{"formula": "V5MoRu2", "sg": "I4/mmm", "xc": "r2SCAN", "resistivity times mean free path along worst axis [×10⁻¹⁶ Ω m²]": 9.26}
{"formula": "AuSb2", "sg": "Cmcm", "xc": "r2SCAN+rVV10", "resistivity times mean free path along worst axis [×10⁻¹⁶ Ω m²]": 15.8}
{"formula": "HfTi5Pt6", "sg": "#65", "xc": "r2SCAN", "resistivity times mean free path along worst axis [×10⁻¹⁶ Ω m²]": 13.2, "spin polarisation of current [%]": 5}
{"formula": "Cu2AlSeS2", "sg": "#9", "xc": "r2SCAN", "resistivity times mean free path along worst axis [×10⁻¹⁶ Ω m²]": 35.1}
{"formula": "IrCu4Zn4", "sg": "#139", "xc": "r2SCAN", "resistivity times mean free path along worst axis [×10⁻¹⁶ Ω m²]": 13.6}
{"formula": "Ba2PtBi3", "sg": "#69", "xc": "r2SCAN+rVV10", "resistivity times mean free path along worst axis [×10⁻¹⁶ Ω m²]": 97.5}
{"formula": "Zr5CAs3", "sg": "#193", "xc": "r2SCAN", "resistivity times mean free path along worst axis [×10⁻¹⁶ Ω m²]": 32.4}
{"formula": "La4Zn3Ge", "sg": "#123", "xc": "r2SCAN", "resistivity times mean free path along worst axis [×10⁻¹⁶ Ω m²]": 28.4}
{"formula": "TiNb2", "sg": "#139", "xc": "r2SCAN", "resistivity times mean free path along worst axis [×10⁻¹⁶ Ω m²]": 7.71}
{"formula": "YAuAl4", "sg": "Cmcm", "xc": "r2SCAN", "resistivity times mean free path along worst axis [×10⁻¹⁶ Ω m²]": 25.0}
{"formula": "Hf3CP", "sg": "Cmcm", "xc": "r2SCAN", "resistivity times mean free path along worst axis [×10⁻¹⁶ Ω m²]": 27.6}
{"formula": "MnPd9Pt2", "sg": "#123", "xc": "r2SCAN", "resistivity times mean free path along worst axis [×10⁻¹⁶ Ω m²]": 13.0, "spin polarisation of current [%]": 37}